Simulation summary

Calculations on IrTaO4 [I41md] with r2SCAN meta-GGA yield a bulk modulus of 265 GPa.